First-principles data

When a rutile TiO₂ supercell (8 formula units) containing 1 oxygen vacancy and 2 Sc substituting for Ti (MoO₂-clamped (110) epitaxial film, most stable arrangement identified, space group Cm, ideal rutile axis convention with a ≤ b) is calculated with PBEsol (remark: the same calculation in PBEsol on the r2SCAN+rVV10 structure missed its lab check; for one orientation of the dopants), the high-frequency dielectric constant along a is 5.07, the ε^∞_bb is 5.02 and the clamped-ion dielectric constant in the c direction is 5.90.

When H interstitial in low-density amorphous InGaZnO₄ (5.53 g/cm³) (simulation cell of 168 atoms, sample ID 7, Fermi level at the conduction band bottom, energies vs. ½H₂) is calculated with DD-PBE0 (remark: a learned potential made the glass; not checked against measurements; includes a lasting rearrangement of the glass), the most-stable-site formation energy (charge -1, OH plus two adjacent trapped electrons) is -0.91 eV.

When an O atom (bonded to 2 In and 2 Zn at 1.98 to 2.19 Å) in amorphous In-Zn oxide (In:Zn = 1:5) (defect-free, quenched sample 2) is calculated with r2SCAN (remark: such values missed their lab check; a learned potential made the glass), the ¹⁷O quadrupole coupling constant (C_Q) is -2.36 MHz and the EFG asymmetry parameter η is 0.77.

When a Ge–vacancy defect pair (GeAl–VAl) in w-aluminum nitride (global-minimum configuration found for each charge state) is calculated with DD-r2SCAN (remark: not checked against measurements), the relaxation volume (charge state -2, electron reservoir at the VBM) is 5.6 Å³, the relaxation volume ΔV_rel of the -2 charge state, Fermi energy at the conduction band edge is -8.5 Å³, the change in formation energy per unit tensile biaxial strain in the (001) plane for charge state -2 with the Fermi level at the valence band maximum is -386 meV/%, the lowest slope of formation energy vs. tensile strain among defect orientations, uniaxial stress along [100], charge -2, Fermi level at the valence band maximum is -139 meV/% and the maximum strain derivative of the defect formation energy over orientations, uniaxial tension along [100], charge state -2, Fermi level at the VBM is -137 meV/%.